Calculated properties

Q: What does r²SCAN+SOC give for a neutral V(Cu) center in CaCu4In (F-43m) (24-atom supercell, referenced to the pure elements) (remark: doubtful: it includes the strain energy of another functional's geometry)?
A: The formation energy E_f is 1.04 eV.

Task: estimate the rVV10 result for a neutral V(Se) center (site 2 of 5) in Hf3Ti2Se10 (P-3m1) (45-atom supercell, referenced to the pure elements).
Answer: formation energy E_f 1.86 eV

Q: What does PBEsol give for Ir substituting for Pt (site 3 of 5) in Mn3Pt12Ga (P4/mmm) (4.17% Ir)?
A: The a is 3.869 Å, the lattice parameter c is 15.52 Å, the average distance from the dopant site to its 12 nearest neighbors is 2.723 Å and the relative change in volume per atom is -0.263 %.

Task: estimate the r2SCAN result for CaSrCd2 (R3m) (remark: doubtful).
Answer: DOS near EF (about ±0.4 eV) 0.757 states/eV per atom

Q: What does HSE06 give for a (001) slab of Au2Pd3Sn2 (C2/m) (19.6 Å thick film)?
A: The DOS near EF (about ±0.2 eV) is 0.308 states/eV per atom.

Task: estimate the r²SCAN+SOC result for a Ga(Hg) center (9-fold site) in Ca5Hg3 (Fmmm) (1 out of 12) (remark: doubtful: it includes the strain energy of another functional's geometry).
Answer: energy of substitution 0.38 eV

Q: What does PBEsol+D3(BJ)-ATM give for a slab cut parallel to the (001) plane of TaPt2 (~8 Å thick ({11-20} of the parent hexagonal lattice), outermost Ta replaced by V)?
A: The calculated electronic band gap is 0.00 eV.

Task: estimate the rigid-ion Morse (force field) result for a (100) slab of theta-aluminum oxide (22.9 Å thick film).
Answer: surface energy 1.73 J/m2
Experimentally, Al2O3 (phase not stated) has a mean surface energy of 0.905 J/m² (polycrystal).